DFT results

orthorhombic ordered AgGe0.5Si0.5Te2 (Fmm2, no. 42), valence-band holes by HSE06 with spin–orbit coupling -> Seebeck coefficient (1e+18 cm⁻³ doping, 900 K) 4 uV/K, Seebeck coefficient (1e+19 cm⁻³ doping, 900 K) 328 uV/K, Seebeck coefficient (1e+20 cm⁻³ doping, 900 K) 246 uV/K, Seebeck coefficient (1e+21 cm⁻³ doping, 900 K) 116 uV/K